Computed values

TaNbP2 in Cm, (010) surface, 5.0 Å film by r2SCAN => work function φ 4.67 eV